First-principles data

## LaCuAl3 [I4mm], (100) surface, 4.3 Å film
DFT (PBE) results
mean density of states in a window of roughly ±0.2 eV centred on E_F: 0.660 states/eV per atom

## Ag1 Co1 Cu1 [P3m1]
DFT (PBEsol) results
remark: not the ground state
mean density of states in a window of roughly ±0.2 eV centred on E_F: 0.862 states/eV per atom
mean carrier speed at the Fermi energy: 3.693 10⁵ m/s
degree of spin polarisation around E_F: -64.05 %
max. atomic spin moment m_s: 1.677 μ_B

## niobium monocarbide(10-10) slab [P63/mmc], 16.2 Å thick
DFT (PBE) results
mean density of states in a window of roughly ±0.2 eV centred on E_F: 0.485 states/eV per atom

## copper(II) oxide(101) slab [P42/mmc], 10.1 Å thick
DFT (PBEsol) results
mean density of states in a window of roughly ±0.2 eV centred on E_F: 0.598 states/eV per atom

## marcasite-type cobalt ditelluride(010) slab, 12.6 Å thick
DFT (PBE) results
mean density of states in a window of roughly ±0.2 eV centred on E_F: 0.511 states/eV per atom

## Cu1 In1 Ni1 [P3m1]
DFT (PBE) results
mean density of states in a window of roughly ±0.2 eV centred on E_F: 0.457 states/eV per atom

## 1T-palladium ditelluride(10-10) slab, 7.1 Å thick
WC results
mean density of states in a window of roughly ±0.2 eV centred on E_F: 0.267 states/eV per atom

## Co1 H6 Sr2(111) slab [Fm-3m], 8.6 Å thick
DFT (PBE) results
mean density of states in a window of roughly ±0.2 eV centred on E_F: 0.278 states/eV per atom

## Co1 Fe3(010) slab [Cmmm], 8.1 Å thick
WC results
mean density of states in a window of roughly ±0.2 eV centred on E_F: 0.919 states/eV per atom
degree of spin polarisation around E_F: -48.54 %
max. atomic spin moment m_s: 2.762 μ_B

## Mo5 Ti1(100) slab [P2/m], 8.3 Å thick
DFT (PBE) results
mean density of states in a window of roughly ±0.2 eV centred on E_F: 0.993 states/eV per atom

## MoNi [P4/mmm], (110) surface, 5.5 Å film
rSCAN results
mean density of states in a window of roughly ±0.2 eV centred on E_F: 1.065 states/eV per atom

## ZrSnTe4 [P2/m], sheet, 2 layers
r2SCAN+rVV10 results
mean density of states in a window of roughly ±0.2 eV centred on E_F: 0.275 states/eV per atom

## Pd1 Pt1(100) slab [C2/m], 9.1 Å thick
DFT (PBE) results
mean density of states in a window of roughly ±0.2 eV centred on E_F: 2.174 states/eV per atom

## nickel monosilicide(010) slab [Pmmn], 4.9 Å thick
r2SCAN meta-GGA results
mean density of states in a window of roughly ±0.2 eV centred on E_F: 0.514 states/eV per atom

## Al4 Cu1 Rh1(100) slab [I422], 12.0 Å thick
DFT (PBEsol) results
mean density of states in a window of roughly ±0.2 eV centred on E_F: 0.451 states/eV per atom

## NbS2 [I41/amd], (001) surface, 11.9 Å film
r2SCAN meta-GGA results
remark: doubtful
mean density of states in a window of roughly ±0.2 eV centred on E_F: 0.341 states/eV per atom

## Au5 Mn2(100) slab [C2/m], 9.0 Å thick
DFT-LDA results
mean density of states in a window of roughly ±0.2 eV centred on E_F: 0.473 states/eV per atom
degree of spin polarisation around E_F: -34.61 %
max. atomic spin moment m_s: 4.132 μ_B

## ruthenium metal, (10-10)-oriented film, approximately 12 Å thick, with Fe on the outermost Ru sites
AM05 results
mean density of states in a window of roughly ±0.2 eV centred on E_F: 1.165 states/eV per atom
degree of spin polarisation around E_F: -13.44 %
max. atomic spin moment m_s: 2.712 μ_B

## In1 Pd1 Sn1(11-20) slab [P3m1], 5.1 Å thick
r2SCAN meta-GGA results
remark: doubtful
mean density of states in a window of roughly ±0.2 eV centred on E_F: 0.610 states/eV per atom

## C1 N1 Ti4(100) slab [I-4m2], 4.2 Å thick
r2SCAN meta-GGA results
mean density of states in a window of roughly ±0.2 eV centred on E_F: 0.747 states/eV per atom

## Ag2 Cd1 Li1 [Fm-3m]
DFT (PBEsol) results
mean density of states in a window of roughly ±0.2 eV centred on E_F: 0.298 states/eV per atom
mean carrier speed at the Fermi energy: 11.90 10⁵ m/s

## Mn2 P2 S3 Te3 [Cm], two-dimensional (2D) nanosheet, 2-layer-thick film
rev-vdW-DF2 results
mean density of states in a window of roughly ±0.2 eV centred on E_F: 0.362 states/eV per atom
degree of spin polarisation around E_F: 45.78 %
max. atomic spin moment m_s: 3.942 μ_B

## Mo1 Si4 Ti1(110) slab [F222], 8.0 Å thick
DFT (PBEsol) results
mean density of states in a window of roughly ±0.2 eV centred on E_F: 0.494 states/eV per atom

## Al3 Sn1(100) slab [I4/mmm], 4.3 Å thick
r2SCAN meta-GGA results
mean density of states in a window of roughly ±0.2 eV centred on E_F: 0.414 states/eV per atom